DFT results

[GFN1-xTB (tight binding)] Ga2Al2NAs2P in Pm, #6: mixing energy relative to Ga2Al2NP3 and Ga2Al2NAs3 in the Pm structure = -19.21 meV per atom